DFT results

Q: What does an independent-particle absorption spectrum (r2SCAN, shifted to HSE06's gap) give for orthorhombic KY(TeO3)2 (Pnma)?
A: The optical anisotropy Δn (589 nm) is 0.109, the refractive index at 589 nm is 1.90 and the theoretical absorption onset relative to the band gap is 0.35 eV.

Q: What does an independent-particle absorption spectrum (r2SCAN+rVV10, shifted to HSE06's gap) give for Ga4SeS3 (P3m1)?
A: The optical anisotropy Δn (589 nm) is 0.011, the refractive index at 589 nm is 2.69 and the theoretical absorption onset relative to the band gap is 0.44 eV.

Q: What does an independent-particle absorption spectrum (r2SCAN+rVV10, shifted to HSE06's gap) give for monoclinic Hg4SbF5 (C2)?
A: The optical anisotropy Δn (589 nm) is 1.413, the refractive index at 589 nm is 2.83 and the theoretical absorption onset relative to the band gap is 0.06 eV.

Q: What does an independent-particle absorption spectrum (r2SCAN+rVV10, shifted to HSE06's gap) give for monoclinic TaSe2Br2 (C2/m)?
A: The optical anisotropy Δn (589 nm) is 0.315, the refractive index at 589 nm is 2.72 and the theoretical absorption onset relative to the band gap is 0.15 eV.

Task: estimate the r2SCAN result for trigonal GaAlSb2 (P3m1) (gap: own, wavelength: 589, thickness: 500).
Answer: optical anisotropy Δn (589 nm) 0.309

Task: estimate the an independent-particle absorption spectrum (r2SCAN, shifted to HSE06's gap) result for orthorhombic InAlSiS4 (I222).
Answer: optical anisotropy Δn (589 nm) 0.020, refractive index at 589 nm 2.36 and theoretical absorption onset relative to the band gap 0.05 eV

Task: estimate the r2SCAN result for orthorhombic Na2NiSe2 (Cmc2_1) (gap: own, wavelength: 589, thickness: 500).
Answer: optical anisotropy Δn (589 nm) 1.992

Task: estimate the an independent-particle absorption spectrum (r2SCAN+rVV10, shifted to HSE06's gap) result for tetragonal BaHgTe2 (I4_1/amd).
Answer: optical anisotropy Δn (589 nm) 0.552, refractive index at 589 nm 3.61 and theoretical absorption onset relative to the band gap 0.29 eV